{"formula": "SrCaPd2In4Si2", "sg": "C2", "xc": "DFT-PBEsol", "formation energy from the elements [eV/atom]": -0.46}
{"formula": "orthorhombic C8O4S2", "sg": "Pnnm", "xc": "rVV10", "lowest ω_opt(Γ) (< 0 if imaginary) [cm⁻¹]": 35.00}
{"formula": "monoclinic TiWCo2Si4", "sg": "P2/m", "xc": "DFT-r2SCAN", "density [g/cm³]": 7.388, "⟨d_NN⟩ [Å]": 2.388, "a [Å]": 5.081, "b [Å]": 2.845, "c-axis lattice parameter [Å]": 7.182, "∠(a, c) of the conventional cell [degrees]": 90.01}
{"formula": "AgAlGeS4", "sg": "C2", "xc": "DFT-r2SCAN", "onset energy of strong light absorption (abs. coeff. 10/μm) [eV]": 3.119, "reflectivity at 589 nm [%]": 21.97, "589 nm refractive index": 2.761, "k at 589 nm": 0.087, "193 nm refractive index": 2.413, "k at 193 nm": 1.413}
{"formula": "MnFe4Co4Ni", "sg": "P4mm", "case": "+3% uniaxial strain along [110]", "xc": "MEAM (force field)", "mean atomic volume [Å³ per atom]": 11.6}
{"formula": "trigonal Ti3CrAl2C2", "sg": "P3m1", "xc": "SevenNet-0 (machine-learned potential)", "G_H [GPa]": 60.29, "E_Hill [GPa]": 159.7, "C11 [GPa]": 244.8, "C12 [GPa]": 120.3, "C13 [GPa]": 106.0, "C33 [GPa]": 214.1}
{"formula": "BaCa2Sn", "sg": "Cmcm", "case": "+1.6% biaxial strain in the (001) plane", "xc": "DFT-r2SCAN", "maximum first-shell Ca–neighbour separation r_max [Å]": 3.282, "strain perpendicular to the (001) plane [%]": -2.213}
{"formula": "rhombohedral LaSiO", "sg": "R-3m", "xc": "GW (G0W0 from r2SCAN)", "calculated minimum direct energy gap [eV]": 1.396, "median optical excitation energy [eV]": 4.179}